First-principles data

When a (100)-oriented ScAsS surface (space group Pnma, No. 62) is calculated with DFT (r2SCAN), the surface energy is 0.60 J/m2.
We ran the Bethe-Salpeter equation (on r2SCAN's bands, from HSE06's gap) on MgZn2O3 (space group Cmc21, No. 36) (gap: HSE06) and found that its photon energy of the first bright exciton (counted from HSE06's gap) is 3.15 eV.
When ZnS (space group P63mc) is calculated with DFT (r2SCAN), the theoretical least direct gap is 2.71 eV. As measured, ZnS (β, F-43m) has a band gap of 3.54 eV (300 K).
We ran r2SCAN+rVV10 on a (010)-oriented Ag8Cd3AuGe4Te12Se4 surface (space group Cm, No. 8) and found that its surface energy is 0.43 J/m2.
We ran GW (G0W0 from r2SCAN) on MgHfN2 (space group I41/amd, No. 141) (start: r²SCAN) and found that its theoretical band gap is 1.94 eV.
When SrCaTi2O6 (space group Pmc21, No. 26) is calculated with hybrid DFT (HSE06), the theoretical band gap is 3.88 eV.
When ZrTa3C4 (space group I4/mmm) is calculated with DFT-LDA, the theoretical band gap is 0.00 eV.
When AgCuCdSiS4 (space group Pc) is calculated with DFT (r2SCAN), the volume is 20.6 Å³/atom.